DFT results

r2SCAN run on W₃Ru₃Ir₂ (space group Pmmm) finished: C_abs/V of a small sphere in water (400–700 nm) = 8.1 μm²/μm³, C_abs/V of a small sphere in water (700–1350 nm) = 3.3 μm²/μm³
r2SCAN run on ScPt₄ (space group Imma) finished: C_abs/V of a small sphere in water (400–700 nm) = 12 μm²/μm³, C_abs/V of a small sphere in water (700–1350 nm) = 3.8 μm²/μm³
r²SCAN+U run on RbV₃F₉ (space group P6/mmm) finished: C_abs/V of a small sphere in water (400–700 nm) = 0.11 μm²/μm³, C_abs/V of a small sphere in water (700–1350 nm) = 2.6 μm²/μm³
r2SCAN run on CaIn2 (space group Imma) finished: C_abs/V of a small sphere in water (400–700 nm) = 12 μm²/μm³, C_abs/V of a small sphere in water (700–1350 nm) = 4.5 μm²/μm³
r2SCAN run on Ca₂Rh₅Ga₄ (space group Fmmm) finished: C_abs/V of a small sphere in water (400–700 nm) = 22 μm²/μm³, C_abs/V of a small sphere in water (700–1350 nm) = 4.9 μm²/μm³
r2SCAN run on Y₂VNi₉ (space group P4/mmm) finished: C_abs/V of a small sphere in water (400–700 nm) = 9.6 μm²/μm³, C_abs/V of a small sphere in water (700–1350 nm) = 3.0 μm²/μm³
r2SCAN run on MgRh₅ (space group Cmmm) finished: C_abs/V of a small sphere in water (400–700 nm) = 8.4 μm²/μm³, C_abs/V of a small sphere in water (700–1350 nm) = 2.1 μm²/μm³
r2SCAN run on Sc₃Hf₄ZrN₈ (space group R3̄m) finished: C_abs/V of a small sphere in water (400–700 nm) = 55 μm²/μm³, C_abs/V of a small sphere in water (700–1350 nm) = 1.2 μm²/μm³